DFT results

r²SCAN with independent particles and HSE06's gap, at 532 nm predicts that AgAlO₂ (I4̄2d, no. 122) (gap: HSE06, wavelength: 532, thickness: 500) has a refractive index at 532 nm, if that lies below the direct gap of 1.96 and a birefringence at 532 nm, if that lies below the direct gap of 0.015. DFT-PBEsol predicts that Rh₃RuSr₂ (R3̄m, no. 166) has a density of 8.74 g/cm³ and a states at Fermi level of 1.09 per eV per atom. r²SCAN+rVV10 predicts that Au₃Cs₂P₂Rb (R3̄m, no. 166) has a static dielectric constant of 12.4. DFT-r2SCAN predicts that As₃Mg₅Pd₄ (P4̄3m, no. 215) has a least plasma energy over polarisations of 3.46 eV, a share of sunlight that a flat surface absorbs of 41 %, a plasmonic quality −ε1/ε2 at 633 nm of 0.90, a reflectance at 633 nm of 68 % and a transmittance of daylight through a film 10 nm thick of 47 %. In the lab, Na2SO4 (Fddd) shows a formation enthalpy of -326.3 kcal/mol. DFT-r2SCAN gives Na2SO4 (C2) a formation energy of -1.89 eV/atom. DFT-r2SCAN predicts that pyrochlore O₇Pt₂Y₂ has a calculated band gap of 1.82 eV. DFT-HSE06 gives C₃La₂N₆ (R3̄c, no. 167) a calculated least direct gap of 5.00 eV. DFT-r2SCAN gives LaNi2As2 (P4/nmm) a net magnetic moment of 0.00 μB/atom. DFT-r2SCAN gives In2SbO5 (Cmcm) a formation energy of -1.58 eV/atom. DFT-HSE06 gives CsPCl6 (C2/c) a calculated least direct gap of 3.27 eV. LDA against the same mixture gives AuLi₂Sb (F4̄3m, no. 216) (compare: mixture) an energy in LDA above the mixture of its competing phases of -18 meV per atom. AMSET in r²SCAN with spin-orbit coupling predicts that NaHSe (R3m) (temperature: 300, carriers: holes, doping: 19) has a Seebeck coefficient with 10¹⁹ holes per cm³ at 300 K by AMSET of 283 μV/K.